Crystal	Space group	System	Method	Remark	Result
Ag7Al intermetallic	Fmmm	-	SevenNet-0 (machine-learned potential)	-	lowest zone-centre optic mode frequency (negative when imaginary) 45.86 cm⁻¹
CsAs4N3O6	P6/mmm	-	rev-vdW-DF2	-	lowest zone-centre optic mode frequency (negative when imaginary) 38.85 cm⁻¹; absorption edge at α = 10 μm⁻¹ 3.694 eV; reflectance R at λ = 589 nm 12.98 %; refractive index at 589 nm 2.126; optical constant k at λ = 589 nm 0.000; refractive index at 193 nm 1.810
InBSbAs	Pmm2	-	PET-OMat-S (machine-learned potential)	-	lowest zone-centre optic mode frequency (negative when imaginary) 22.56 cm⁻¹
La2P4O8BrCl	I4/mmm	-	MACE-MPA-0 (machine-learned potential)	-	lowest zone-centre optic mode frequency (negative when imaginary) -486.9 cm⁻¹
Ag3In2Sn3 intermetallic	R-3m	-	DFT-LDA	-	lowest zone-centre optic mode frequency (negative when imaginary) -52.99 cm⁻¹
Y3Mn2In3 intermetallic	P-62m	-	SevenNet-l3i5 (machine-learned potential)	doubtful: it relaxed to a cell whose proportions differ from the given one's by over 8%	lowest zone-centre optic mode frequency (negative when imaginary) 77.01 cm⁻¹
TiIrNi2Ge2 (titanium iridium nickel germanide)	P4mm	-	GGA-PBEsol	-	lowest zone-centre optic mode frequency (negative when imaginary) 65.08 cm⁻¹
NbS2	-	sheet, -1% uniaxial strain in its plane, at right angles to a shortest lattice vector	PET-OMat-S (machine-learned potential)	-	lowest zone-centre optic mode frequency (negative when imaginary) 179.8 cm⁻¹
Rb3KZn2Pb2	Pm	-	GGA-PBEsol	-	lowest zone-centre optic mode frequency (negative when imaginary) 33.05 cm⁻¹
Nb3MnO6 (niobium manganese oxide)	P6_322	-	MACE-MPA-0 (machine-learned potential)	-	lowest zone-centre optic mode frequency (negative when imaginary) 34.43 cm⁻¹
C2H5Cl	P2_1/c	pressure: 3 GPa	rVV10	-	lowest zone-centre optic mode frequency (negative when imaginary) 53.59 cm⁻¹
LaCuGe (lanthanum copper germanide)	P-6m2	(0001) biaxial strain, ε_∥ = +1.5%, ε_⊥ = 0	vdW-DF3-opt1	-	lowest zone-centre optic mode frequency (negative when imaginary) 93.73 cm⁻¹